We ran r²SCAN on Zr3Ni8Pt (space group R3m) and found that its unscreened plasma energy of the conduction electrons is 2.06 eV, its first (lowest) plasmon energy is 14.38 eV, its plasmonic quality factor −ε_1/ε_2 at 633 nm is 0.35, its total solar absorptance of an opaque surface is 36 %, its visible light transmission (VLT) through a 10 nm film is 20 % and its width of the hyperbolic frequency range is 0.00 eV.